Calculated properties

According to r2SCAN meta-GGA, GdNi2Sn2 [P4/nmm] has an enthalpy of formation of -0.50 eV per atom.
According to G₀W₀@r2SCAN (with r2SCAN's spin-orbit coupling added), Pb5Bi2S8 [C2/m] has a calculated spin-orbit-corrected G0W0 minimum direct gap of 0.64 eV and a calculated difference between the direct and fundamental band gaps (G0W0+SOC) of 0.00 eV.
According to r2SCAN meta-GGA, the (001) facet of DyFe2Al2B [P4/mmm] has a r2SCAN-calculated energy of nondissociative adsorption of CH4 of -0.28 eV.
At the r2SCAN+rVV10 level, the (210) facet of PaB12 [Fm-3m] shows a γ_surf of 3.40 J/m^2.
At the r2SCAN meta-GGA level, La3Co2Al3 [Cmcm] shows a net magnetic moment μ of 0.26 μ_B/atom.
At the r2SCANh level, bixbyite In2O3 [Ia-3] shows a net magnetic moment μ of 0.00 μ_B/atom.
At the HSE06 hybrid DFT level, Ag24RhP7Te32 [P1] shows a calculated E_gap of 0.52 eV.
At the r2SCAN meta-GGA level, Hf3Pd3Al2 [Cmcm] (slab: large) (remark: −3.52 eV on another face) shows a meta-GGA (r2SCAN) adsorption energy for *N of -2.28 eV.